First-principles data

r2SCAN meta-GGA gives tetragonal Mn2RhPd9 (P4/mmm, No. 123) a modulus of rigidity of 66.8 GPa, an E of 178 GPa, a Poisson coefficient of 0.33, a theoretical density of 10.9 g/cm^3, a bulk modulus B of 174 GPa and a universal anisotropy factor A_U of 0.81.

r2SCAN meta-GGA gives Sr2AuZn3 (Fmmm) a Bader volume averaged over Sr sites of 20.3 Å³, a Bader volume averaged over Au sites of 33.9 Å³ and a Bader volume averaged over Zn sites of 25.2 Å³.

r²SCAN+rVV10 gives triclinic C6H7AuN4 (P-1, No. 2) a conduction-band density-of-states effective mass of 3.8 mₑ, a 300 K effective density of conduction-band states N_C of 1.8e+20 cm^-3, an energy difference between the first and second conduction bands of 0.55 eV, a hole effective mass of 3.8 mₑ, a DOS effective mass m*_DOS (holes) of 5.6 mₑ and a N_v at room temperature of 3.4e+20 cm^-3.

r²SCAN+rVV10 gives monoclinic NbNi2TeSe2 (P21/m, No. 11) a real permittivity ε′ at 633 nm of 11 and an imaginary part of the dielectric constant at a wavelength of 633 nm of 14.

r2SCAN meta-GGA gives La2FeN3 (Immm) a Bader volume averaged over La sites of 18.7 Å³, a Bader volume averaged over Fe sites of 11.6 Å³ and a Bader volume averaged over N sites of 13.6 Å³.

r²SCAN+rVV10 gives NiPaSn2S5 (Cmc21) an average QTAIM charge of Ni of 0.50 e, an average QTAIM charge of Pa of 2.24 e, an average QTAIM charge of Sn of 1.10 e and an average QTAIM charge of S of -0.99 e.

r2SCAN meta-GGA predicts that orthorhombic Zr6ZnC4 (Cmcm, No. 63) has a plasma energy of 2.53 eV, an rms electron group velocity at E_F of 3.01 ×10⁵ m/s, a product of electrical resistivity ρ and carrier mean free path λ of 25.8 ×10⁻¹⁶ Ω m², a plasma frequency along the direction where it is lowest of 1.81 eV, a largest principal plasma frequency of 3.17 eV and a product of bulk resistivity and mean free path (ρ_0λ) along the optimal axis of 17.8 ×10⁻¹⁶ Ω m².

r²SCAN+rVV10 predicts that monoclinic AuC3NH5Cl (P21/m, No. 11) has a K/μ of 2.72, a speed of sound (longitudinal) of 2.30 km s⁻¹, a transverse wave speed c_T of 1.14 km s⁻¹, a Debye velocity of 1.28 km s⁻¹, a Debye temperature (Θ_D) of 168 K and a minimum lattice thermal conductivity κ_min of 0.49 W m⁻¹ K⁻¹.

r²SCAN+rVV10 predicts that Ba2(C2O4)2·7H2O (C2/c) has an average volume per atom of 9.7 Å³/atom.

r²SCAN+rVV10 gives monoclinic C5H5Ag2Cl2NS (P21/c, No. 14) a modulus of rigidity of 8.5 GPa, an E of 22.7 GPa, a Poisson coefficient of 0.34, a theoretical density of 3.23 g/cm^3, a bulk modulus B of 22.8 GPa and a universal anisotropy factor A_U of 1.2.

r²SCAN+U gives orthorhombic Mn2(BO3)F (Pnma, No. 62) a separation of the two highest valence bands in the VBM spin channel of 0.00 eV.

r2SCAN meta-GGA predicts that tetragonal Ba2MgCu3Sn4 (P-4m2, No. 115) has a DOS(E_F) of 0.43 per eV per atom.

r2SCAN meta-GGA gives orthorhombic Ti2Pt8Ge (Immm, No. 71) a DOS(E_F) of 0.23 per eV per atom.

r2SCAN meta-GGA gives trigonal Sr2Ag6Zn (P-3m1, No. 164) (remark: metallic, and in good metals electrons carry most of the heat) a K/μ of 4.32, a speed of sound (longitudinal) of 3.23 km s⁻¹, a transverse wave speed c_T of 1.36 km s⁻¹, a Debye velocity of 1.54 km s⁻¹, a Debye temperature (Θ_D) of 163 K and a minimum lattice thermal conductivity κ_min of 0.42 W m⁻¹ K⁻¹.

r²SCAN+U gives orthorhombic Lu2PuO6 (Immm, No. 71) an average QTAIM charge of Lu of 2.26 e, an average QTAIM charge of Pu of 2.70 e and an average QTAIM charge of O of -1.20 e.

r2SCAN meta-GGA predicts that trigonal Y3RuIr2 (P-3m1, No. 164) has an average QTAIM charge of Y of 1.64 e, an average QTAIM charge of Ru of -1.24 e and an average QTAIM charge of Ir of -1.83 e.